Q: What does CCSD(T)//ωB97X-D3(BJ) give for the gas-phase dissociative ionization e⁻ + YH(OEt)2 → YH(OEt) + OEt⁺ (rearranged) + 2 e⁻ (remark: not checked against measurements)?
A: The thermochemical reaction threshold ΔE(0 K) is 11.35 eV.

Q: What does CCSD(T)//ωB97X-D3(BJ) give for gas-phase dissociative attachment (e + HfCl4(C2H4) → C2H4 + HfCl4⁻) (remark: not checked against measurements)?
A: The thermochemical reaction threshold ΔE(0 K) is -0.97 eV.

Q: What does CCSD(T)//ωB97X-D3(BJ) give for the gas-phase dissociative ionization e⁻ + Zr(NH2)(NMe2) → Zr(NH2) + NMe2⁺ (rearranged) + 2 e⁻ (remark: not checked against measurements; a ground state's spin is unsure)?
A: The thermochemical reaction threshold ΔE(0 K) is 9.53 eV.

Task: estimate the PBE0-D3(BJ)//ωB97X-D3(BJ) result for the gas-phase dissociative ionization e⁻ + SbCl2(OSiMe3) → SbCl2 + OSiMe3⁺ (rearranged) + 2 e⁻ (remark: not checked against measurements).
Answer: thermochemical reaction threshold ΔE(0 K) 9.76 eV

Task: estimate the r²SCAN-D4//ωB97X-D3(BJ) result for the gas-phase dissociative ionization e⁻ + ScPhCl2 → ScCl2⁺ + Ph + 2 e⁻ (remark: not checked against measurements).
Answer: thermochemical reaction threshold ΔE(0 K) 10.32 eV

Q: What does PBE0-D3(BJ)//ωB97X-D3(BJ) give for the gas-phase dissociative electron attachment e⁻ + CoCp(CO)(CNMe) → CoCp(CO)⁻ + CNMe (CNMe: methyl isocyanide) (remark: not checked against measurements; the double hybrid and the other functionals disagree)?
A: The thermochemical reaction threshold ΔE(0 K) is 0.54 eV.

Q: What does CCSD(T)//ωB97X-D3(BJ) give for the gas-phase ion-pair formation e⁻ + InMe(Me-amd) → InMe⁺ + Me-amd⁻ + e⁻ (Me-amd: N,N'-dimethylacetamidinato) (remark: not checked against measurements)?
A: The thermochemical reaction threshold ΔE(0 K) is 7.65 eV.

Q: What does CCSD(T)//ωB97X-D3(BJ) give for the gas-phase dissociative ionization e⁻ + NiCl2(SMe2) → NiCl2⁺ + Me2S + 2 e⁻ (remark: not checked against measurements; a ground state's spin is unsure)?
A: The thermochemical reaction threshold ΔE(0 K) is 12.69 eV.

Q: What does PBE0-D3(BJ)//ωB97X-D3(BJ) give for the gas-phase dissociative ionization e⁻ + S(OiPr)2 → S(OiPr) + OiPr⁺ (rearranged) + 2 e⁻ (remark: not checked against measurements)?
A: The thermochemical reaction threshold ΔE(0 K) is 8.28 eV.

Task: estimate the CCSD(T)//ωB97X-D3(BJ) result for the gas-phase ion-pair formation e⁻ + Mg(NH2)(NEt2) → Mg(NH2)⁻ + NEt2⁺ (rearranged) + e⁻ (remark: not checked against measurements).
Answer: thermochemical reaction threshold ΔE(0 K) 7.17 eV

Q: What does CCSD(T)//ωB97X-D3(BJ) give for the SnCl2(NCO)⁺ + Cl + 2e⁻ channel in electron ionization of gaseous SnCl3(NCO) (remark: not checked against measurements)?
A: The thermochemical reaction threshold ΔE(0 K) is 12.22 eV.

Task: estimate the r²SCAN-D4//ωB97X-D3(BJ) result for the gas-phase ion-pair formation e⁻ + SeMePh → SePh⁻ + CH3⁺ + e⁻ (remark: not checked against measurements).
Answer: thermochemical reaction threshold ΔE(0 K) 10.26 eV

Task: estimate the ωB97M-V//ωB97X-D3(BJ) result for the gas-phase dissociative electron attachment e⁻ + Ti(NCO)(NMe2)3 → Ti(NCO)(NMe2)2⁻ + NMe2 (remark: not checked against measurements).
Answer: thermochemical reaction threshold ΔE(0 K) 2.54 eV

Q: What does r²SCAN-D4//ωB97X-D3(BJ) give for the gas-phase dissociative ionization e⁻ + Te(NH2)(NHtBu) → Te(NHtBu)⁺ + NH2 + 2 e⁻ (remark: not checked against measurements; a ground state's spin is unsure)?
A: The thermochemical reaction threshold ΔE(0 K) is 9.47 eV.

Task: estimate the r²SCAN-D4//ωB97X-D3(BJ) result for the gas-phase dissociative ionization e⁻ + MnCp(CO)(PH3) → MnCp(PH3)⁺ + CO + 2 e⁻ (remark: not checked against measurements; a ground state's spin is unsure).
Answer: thermochemical reaction threshold ΔE(0 K) 7.04 eV

Task: estimate the PBE0-D3(BJ)//ωB97X-D3(BJ) result for the gas-phase dissociative electron attachment e⁻ + Hf(NiPr2)(OMe)3 → Hf(NiPr2)(OMe)2 + OCH3⁻ (remark: not checked against measurements).
Answer: thermochemical reaction threshold ΔE(0 K) 3.55 eV